First-principles data

| compound | space group | system | functional | remark | density of states N(E) averaged over approximately E_F ± 0.2 eV [states/eV per atom] |
|---|---|---|---|---|---|
| NaZnSb | P4/nmm | (100) surface, 6.6 Å film | DFT-PBEsol | doubtful | 0.118 |